First-principles data

Pnma NiSi(010) ∥ bilayer graphene coincidence interface with Cl on an Ni site, preferred site, 1 solute/1.13 nm², 4:21 surface cells, twisted by 12.6°, graphene strained by 2.4% and 1% in plane / r2SCAN+rVV10 (remark: an idealized interface, with no sites tried inside the graphene) / shortest Cl-Si distance from the solute: 2.22 Å / shortest Cl-Ni distance from the solute: 2.25 Å / shortest Cl-C distance from the solute: 2.93 Å / Bader charge of the Cl solute: -0.72 e / Voronoi volume of the Cl solute: 22.3 Å³